Computed values

formula	symmetry	case	method	remark	result
gaseous PtO	-	name: platinum monoxide	r2SCAN-D4//ωB97X-D3(BJ)	not checked against measurements; includes a large, rough spin-orbit shift	vertical first electron affinity 2.06 eV; adiabatic electron affinity 2.08 eV; anion vertical electron detachment energy (VEDE) 2.15 eV
isolated neutral Be–Mg diatomic system	-	lowest electronic state found, relative to the separate atoms	scalar-relativistic r2SCAN	not checked against measurements	pair potential V(r) at r = 0.05 Å 9944.4 eV; pair potential V(r) at r = 0.07 Å 6377.3 eV; pair potential V(r) at r = 0.1 Å 3825.9 eV; pair potential V(r) at r = 0.125 Å 2696.9 eV; pair potential V(r) at r = 0.15 Å 1986.2 eV; pair potential V(r) at r = 0.2 Å 1185.8 eV
gaseous Mo(NtBu)Cl2	-	name: (tert-butylimido)dichloromolybdenum	ωB97M-V//ωB97X-D3(BJ)	the singlet is spin-contaminated, so the true gap is probably about twice this	S–T gap E_singlet − E_triplet (without ZPVE) 0.25 eV
NH2NH adsorbed on the (111) face of rhodium with an existing adlayer of 1.9 acac/nm²	-	1.57 nm² cell, acac: acetylacetonate	r2SCAN+rVV10//rev-vdW-DF2	the same calculation in rev-vdW-DF2 missed its lab check on clean surfaces; the slab's lower magnetic state isn't used	E_f (vs. NH3(g), H2(g)) 0.38 eV
clean GaAs(001)-c(4×4)β, strained by +3.0% in its plane	-	reaction 2 As (top layer) → As2(g) + a dimer vacancy (desorption of a group V dimer) at the two atoms of one dimer (bare As and bare As), the dimer is the middle one of its block, 1.35 nm² cell	rev-vdW-DF2//r2SCAN+rVV10	not checked against measurements; for the first to leave a perfect terrace	reaction energy to the separated products 4.07 eV
substrate-free HfO2 film 5 cation layers thick, cut parallel to the (110) plane of the cubic Fm-3m crystal	-	bare, held to its symmetry	r2SCAN+rVV10	not checked against measurements; keeps its phase only while its symmetry is held	average cation Bader charge in cation layer 1 from the surface (averaged over both surfaces) 2.61 e; average cation Bader charge in cation layer 2 from the surface (averaged over both surfaces) 2.69 e; average cation Bader charge in cation layer 3 from the surface (averaged over both surfaces) 2.70 e
amorphous Si2N2O substrate exposing 1.7 NH2, 3.4 OH and 3.4 NH sites per square nanometer	-	reaction O-H* + SiHCl3 → O-SiHCl2* + HCl, 1.18 nm² cell	r2SCAN+rVV10	this method missed its lab check on barriers; includes a surface proton's move; its edge-sharing tetrahedra may be unusually reactive; one patch of a glass that a learned potential made; the slab has a lower form	activation energy from the adsorbed state 0.33 eV
the fcc Cu(111) / 2 atomic planes of hcp Ti(0001) / fcc Cu(111) junction	-	listed from the bottom up, matched at 4:3:4 surface cells, strained by up to 0.4%, each crystal's close-packed rows turned from the last one's by 30° then 30°, the two leads twinned	PBEsol + Landauer transport	the same calculation in r2SCAN missed its lab check on sharp joins of pure metals; an idealized interface; a lower structure may exist	areal resistance 2.28 fΩ m²; average electron reflection coefficient 71.8 %; Landauer G/A 0.3150 ×10¹⁵ S/m²
reaction of adsorbed NH3 with adsorbed Br to give adsorbed NH2 and adsorbed HBr on Mo(110) pre-covered with 3.6 Br atoms per nm²	-	1.12 nm² cell	rev-vdW-DF2	this method missed its lab check on clean surfaces' barriers	barrier height from the separately adsorbed reactants 1.80 eV; reverse reaction barrier with respect to separately adsorbed products 0.27 eV
the reaction CNH* → NH* + C* on Si-terminated TiSi(210) (axes b < c < a)	-	-	rev-vdW-DF2	-	d(C–N) at the transition state for the bond being cleaved 1.86 angstrom; rigid-slab imaginary frequency at the first-order saddle point, given as a positive number 475 cm^-1; net atomic Bader charges summed over the adsorbate in the transition state -2.14 e; ΔZPE‡ (forward) -0.06 eV
copper (110) surface, bare before adsorption, with 16.7 × 10¹⁴ O atoms/cm² adsorbed	-	0.72 nm² cell	r2SCAN+rVV10	a rebuilt layer, which a real surface needn't reach; r2SCAN+rVV10's magnetism here may be an artefact; this method missed its lab check on level shifts	work function (WF) 5.34 eV; work function change relative to the unmodified surface 0.80 eV
c-silicon	-	Na_{i} migration, path: the lowest for long-range travel, charge +1	HSE	the same calculation in r2SCAN missed its lab check	lowest eigenvalue of the saddle-point elastic dipole tensor relative to the orientation-averaged ground state (positive for lattice expansion) -5.1 eV; middle principal value of the elastic dipole difference between the transition state and the orientational average of the ground state, positive for expansion 5.7 eV; highest principal value of the activation elastic dipole tensor (saddle point minus orientation-averaged ground state, positive for expansion) 5.7 eV
symmetric Σ9 (221)[1-10] tilt boundary with Cl-for-Ru substitution in RuAl (CsCl prototype)	-	1.25 solute atoms per nm²	LAK + Landauer transport	the same calculation in r2SCAN missed its lab check on pure metals' clean boundaries; may not be converged	added area-specific resistance vs. the undoped boundary 0.349 fΩ m²; areal resistance 1.25 fΩ m²; average electron reflection coefficient 63.2 %; Landauer G/A 0.5059 ×10¹⁵ S/m²
the aqueous cleavage of the Si-N bond of Si(OH)2-NH in the ring Si(OH)2NH(SiH2NH) (a cluster model of silicon nitride) by F⁻	-	3 further explicit waters, etchant at 1 mol/L, associative path	ωB97M-V/SMD//B3LYP-D4	this method missed its lab check	ΔEel(separated reactants → reactant complex) -53.0 kJ mol⁻¹; ΔE‡_el (separated reactants → TS1, Si-F bond formation) -37.3 kJ mol⁻¹; electronic energy of the adduct intermediate relative to the separated reactants -66.4 kJ mol⁻¹; electronic energy of transition state 2, where the silicon–nitrogen bond breaks and 2 hydrogen transfers occur, relative to infinitely separated reactants -53.7 kJ mol⁻¹; Eel(product complex) − Eel(separated reactants) -143.0 kJ mol⁻¹
amorphous HfO2 on an amorphous InGaZnO4 substrate	-	O atom (bonded to 3 Ga at 1.87 to 1.92 Å; 3.0 Å from the defect's centre; 4.6 Å into the amorphous InGaZnO4 from the interface) at an O vacancy (charge +2; 6.5 Å into the amorphous InGaZnO4 from the interface) in a stack	r2SCAN ΔSCF on HSE06 geometries	atoms' shifts narrowly missed their lab check; one small model of the interface	O 1s CLS vs. the same atom with the defect absent 0.23 eV
gallium diffusion in bulk face-centered cubic gold	-	-	GGA-PBEsol	the same calculation in r2SCAN missed its lab check	migration barrier of the Ga_Au–V_Au complex 0.47 eV
Cu-substituted PtSi(011) (Si-terminated, one Si → Cu, site depth 5.1 Å)	-	axes b < a < c	rev-vdW-DF2	this method missed its lab check on pure metals	substitution energy E_sub (Cu on the Si site, elemental solid reference states) 0.55 eV
AlCl2F adsorbed on an aluminum-terminated γ-TiAl(110) slab	-	-	rev-vdW-DF2	-	nearest-neighbour Al_ads–Ti_surf distance 2.70 angstrom; shortest Al(adsorbate)–Al(surface) bond length 2.70 angstrom; nearest-neighbour Cl_ads–Al_surf distance 2.58 angstrom; nearest-neighbour F_ads–Al_surf distance 1.88 angstrom; internal Al-Cl bond length of the adsorbate 2.25 angstrom; internal Al-F bond length of the adsorbate 1.85 angstrom
gas-phase adduct of YCl3 with Si2H6 preceding the silylation step that forms Y(SiH3)Cl2 and SiH3Cl	-	singlet	r2SCAN-D4//ωB97X-D3(BJ)	not checked against measurements	enthalpy minus the summed enthalpies of the isolated reactants, all at 298 K -42.6 kJ mol⁻¹
amorphous Si3N4 with 4.3 NH2 and 4.3 NH per nm²	-	reaction N-H* + Mo(NtBu)2(NMe2)2 → N-Mo(NtBu)2(NMe2)* + HNMe2 (Mo(NtBu)2(NMe2)2 = bis(tert-butylimido)bis(dimethylamido)molybdenum) at a full inhibitor layer of acetylacetone (enol) (bound by Hacac + NH2* → C5H7O2* + NH3; 3.4 per nm²), less one molecule per cell,, 1.16 nm² cell	optB88-vdW//r2SCAN+rVV10	not checked against measurements; its edge-sharing tetrahedra may be unusually reactive; one patch of a glass that a learned potential made; the slab has a lower form	energy of the adsorbed products relative to the separated reactants 1.63 eV; E(separated products) − E(separated reactants) 1.18 eV
SiOCl⁺ + OH⁻ channel in the electron-impact ion-pair dissociation of gas-phase SiOCl(OH)	-	-	B2GP-PLYP-D3(BJ)//ωB97X-D3(BJ)	not checked against measurements	thermochemical threshold at 0 K 12.71 eV
ionizing electron–Ni(O2CH)2 collision in the gas phase that yields the Ni(O2CH) cation, a neutral O2CH fragment and 2 free electrons	-	-	ωB97M-V//ωB97X-D3(BJ)	not checked against measurements; a ground state's spin is unsure	thermochemical threshold at 0 K 12.51 eV
amorphous InGaZnO4 of low density (5.24 g/cm³)	-	O atom (bonded to 1 In and 2 Zn at 1.89 to 2.03 Å), defect-free, quenched sample 7	r²SCAN	such values missed their lab check; a learned potential made the glass; the sign means little, as η is near 1	oxygen-17 quadrupolar coupling C_Q 3.51 MHz; η (EFG) 0.94
wurtzite GaN alloyed with Y at 50% of the cation sites	-	stress-free, one quasi-random Ga24Y24N48 cell, single domain	HSE	not checked against measurements	piezoelectric coefficient e33 2.53 C/m2; piezoelectric coefficient e31 -0.69 C/m2; piezoelectric coefficient e15 -0.15 C/m2; substrate-clamped piezoelectric coefficient (e31,f) -2.46 C/m2
gaseous IrH(SiH3)Cp	-	-	ωB97X-D3(BJ)	-	molecular dipole moment 4.40 D
gaseous WCl2Br3	-	name: tribromodichlorotungsten	ωB97X-D3(BJ)	-	minimum center–ligand bond length r(W–Cl) 2.214 angstrom; longest center-to-ligand W–Cl distance 2.296 angstrom; minimum center–ligand bond length r(W–Br) 2.383 angstrom; longest center-to-ligand W–Br distance 2.438 angstrom; min ∠Br-W-Br 89 °; largest bromine–tungsten–bromine bond angle 118 °
SiON wet-etch step in which F⁻ cleaves the Si-O bond of the model cluster Si(NHSiH3)2(OH)-OSiH3 in water	-	3 further explicit waters, etchant at 1 mol/L, associative path	ωB97M-V/C-PCM//B3LYP-D4	this method missed its lab check	largest free energy barrier at 25 °C measured from the reactants or any preceding minimum 63.2 kJ mol⁻¹; log₁₀(k_TST/s⁻¹) per bond (25 °C, [etchant] = 1 M) 1.7
gas-phase reaction VBr4 + H2O → VBr3(OH) + HBr	-	-	ωB97M(2)//PBE0-D3(BJ)	not checked against measurements	ΔrH(298 K) 27.1 kJ mol⁻¹
amorphous phase of In-Ga-Zn-O with 3:2:1 cation stoichiometry	-	In atom (bonded to 5 O at 2.08 to 2.32 Å), defect-free, quenched sample 1	r²SCAN	such values missed their lab check, which had only other elements; a learned potential made the glass	¹¹⁵In quadrupolar coupling constant C_Q -291 MHz; η (EFG) 0.27
ScNi2In	Fm-3m	-	LAK	not checked against measurements	Fermi surface area (both spin channels included) 33.0 Å⁻²; ⟨vF⟩ 5.25 ×10⁵ m/s; Fermi-level DOS per atom 0.597 states/(eV atom)
Sr-site-substituted SrHfO3 in the perovskite structure (1 Mg per 8 f.u.)	-	stress-free, space group Pm, pseudocubic axes a ≤ b ≤ c	r2SCAN+rVV10	not checked against measurements	length of lattice vector a 4.058 angstrom; lattice parameter b 4.060 angstrom; c-axis length 4.063 angstrom; formula-unit volume 66.94 Å^3; mean bridging-anion bond angle between neighbouring octahedra 155.0 °; largest absolute difference between a cell angle and 90° 0.7 °
reaction CH2CHO* + O* → CH2CO* + OH* on the Ru(0001) surface	-	-	RPBE//rev-vdW-DF2	-	barrier height from the separately adsorbed reactants 1.34 eV